With HSE, we obtain for the (0001) face of rhombohedral TlLuSe2 (space group R-3m) (terminated by half a layer of Tl over Se, from the bulk band edges) an EA of 2.15 eV.
Calculations on the dilute point defect F(S) in rhombohedral TlEuS2 (space group R-3m) with r2SCAN+rVV10 (remark: with a chemical potential of -0.04 eV for the replaced atom) yield a solution energy referenced to the solute's elemental chemical potential of -3.64 eV.
Calculations on the (001) surface of AgIn5Te8 (space group P-42m) (ending in half a plane of Ag over 2 Te, from the bulk band edges) with HSE yield an EA of 4.37 eV.
Calculations on cubic ordered Cd0.75Zn0.25Te (space group P-43m) with r2SCAN+rVV10 yield an enthalpy of formation of -0.51 eV atom⁻¹.
With r²SCAN, we obtain for H(i)-F(O) in cubic Sc2O3 a complex binding energy (energy cost of separating the pair) for (F(O)-H(i)) (q = +2) formed from F(O) (q = +1) + H(i) (q = +1) of -0.17 eV, a complex binding energy (energy cost of separating the pair) for (F(O)-H(i)) (q = 0) formed from F(O) (q = +1) + H(i) (q = -1) of 0.41 eV, a complex binding energy (energy cost of separating the pair) for (F(O)-H(i)) (q = -1) formed from F(O) (q = 0) + H(i) (q = -1) of 0.20 eV and a complex binding energy (energy cost of separating the pair) for (F(O)-H(i)) (q = -2) formed from F(O) (q = -1) + H(i) (q = -1) of -0.04 eV.
Calculations on F(O)-Ca(Hf) in monoclinic HfO2 (space group P2_1/c) with PBE0 (remark: the host may rearrange around Ca_Hf–F_O(+1)) yield a (+/-) level relative to the valence band maximum of 1.33 eV.
Calculations on the point defect Li(Sr) in trigonal SrSnTeO6 (space group P312) (growth conditions giving the lowest defect formation energy) with r2SCAN with HSE06 band edges (remark: further charges may be stable) yield an E_form (E_F at midgap) of 2.02 eV.
Calculations on the (11-1) face of monoclinic Ag2CdSnTe3S (space group Cm) (terminated by Ag over Te and, on the other side, terminated by Te over Sn) with r2SCAN+rVV10 yield a surface energy γ̄ (mean of top and bottom surfaces) of 0.42 J/m^2 and an average of the principal surface stresses (mean of both faces, tension positive) of 0.6 N/m.
Calculations on the (100) face of full-Heusler Ru2TiSi (terminated by 2 Ru over TiSi and, on the other side, terminated by TiSi over 2 Ru) with r²SCAN yield a surface energy γ̄ (mean of top and bottom surfaces) of 3.23 J/m^2 and an average of the principal surface stresses (mean of both faces, tension positive) of 4.2 N/m.
With HSE, we obtain for the (0001) face of rhombohedral Cu3VSeS3 (space group R3m) (terminated by 3 Cu over SeS3, from the bulk band edges) an ionization potential of 6.60 eV.
With r2SCAN+rVV10 with HSE06 band edges, we obtain for the point defect V(F) in monoclinic SF6 (most favourable growth environment for this defect, position 4i, (x, y, z) = (0.07, 0, 0.29)) a formation energy in the +1 charge state with the Fermi level at the valence band maximum of -1.97 eV, a formation energy in the 0 charge state with the Fermi level at the valence band maximum of 1.22 eV and a formation energy in the -1 charge state with the Fermi level at the valence band maximum of 7.84 eV.
Calculations on the point defect V(Al) in trigonal AlGeP (space group P3m1) (1a site, fractional coordinates 0, 0, 0, growth limit where the defect forms most readily) with r2SCAN with HSE06 band edges (remark: further charges may be stable) yield a formation energy in the +1 charge state with the Fermi level at the valence band maximum of 1.19 eV, a formation energy in the 0 charge state with the Fermi level at the valence band maximum of 1.61 eV, a formation energy in the -1 charge state with the Fermi level at the valence band maximum of 2.34 eV, a formation energy in the -2 charge state with the Fermi level at the valence band maximum of 3.61 eV and a formation energy in the -3 charge state with the Fermi level at the valence band maximum of 4.56 eV.